VP4 [C2/c, monoclinic] by DFT (PBEsol) → mean density of states in a window of roughly ±0.2 eV centred on E_F 0.454 states/eV per atom
Ba3ZrTi2O9 [P-3m1, trigonal] by DFT-LDA → calculated largest E_g near the Fermi energy 2.039 eV, calculated occupied-unoccupied gap 2.039 eV
Li8Pb3 [C2/m, monoclinic], Cd dopant on a Pb site (14-fold site), site fraction 1/9 by DFT (PBEsol) → mean density of states in a window of roughly ±0.4 eV centred on E_F 0.258 states/eV per atom
Ti3CuAl2 [P2/m, monoclinic] by PBEsol+DMFT → calculated band gap 0.00 eV
Mg2GeO4 [I41/amd], Ti substituting for Mg, 1 in 8 by MS-B86bl (remark: doubtful: the moment doesn't fit the electron count, so bands are partly filled on this k-mesh) → reflectivity at 589 nm 6.021 %, n(589 nm) 1.608, absorption index k at 589 nm 0.206, n(193 nm) 2.104, absorption index k at 193 nm 0.481
InGaAsSb [P2221], (110) surface, 17.3 Å film by r2SCAN+rVV10+SOC → electron affinity (EA) 4.20 eV
InGaB2N4 [I-42m], neutral Ga-on-In antisite, 72-atom cell by r2SCAN0 → calculated largest E_g near the Fermi energy 4.417 eV, calculated occupied-unoccupied gap 4.417 eV
SmCu2Sn2 [P4/nmm, tetragonal] by HSE03 → calculated band gap 0.00 eV
TiW6 [R-3m] by hybrid DFT (HSE06) → mean density of states in a window of roughly ±0.4 eV centred on E_F 0.380 states/eV per atom
CdSn7O8 [Pmm2, orthorhombic], atomically thin sheet, 1L nanosheet by rVV10 → calculated E_g (direct) 1.517 eV
V3Ni [Pm-3n, cubic], Bi dopant on a Ni site, site fraction 1/8 by AM05 (remark: doubtful: it includes the strain energy of another functional's geometry) → ΔE_sub 2.51 eV
Cu2Al4AsPSe4 [C222] by DFT (PBEsol) (remark: doubtful: it relaxed to a cell whose proportions differ from the given one's by over 8%) → bulk modulus B 75 GPa
ZnIn4Sb4Se [Cm] by DFT (PBEsol) → unit-cell edge length a 7.782 angstrom, b lattice parameter 4.571 angstrom, unit cell dimension c 18.41 angstrom, mass density 5.581 g/cc, nearest-neighbor distance averaged over all atoms 2.722 angstrom, average distance between Zn and its 4 nearest neighbours 2.669 angstrom
Nb4GaGe [P4/mcc], (101) surface, 8.0 Å film by hybrid DFT (HSE06) → calculated band gap 0.00 eV
Y3Pt2Au3 [P31m, trigonal], Gd dopant on an Y site, site fraction 1/9 by DFT (PBEsol) → ΔE_sub 0.08 eV
ordered Hg0.5Zn0.5Se [Cm, monoclinic], (010) face, slab thickness = 8.3 Å by SG4 → electron affinity (EA) 4.31 eV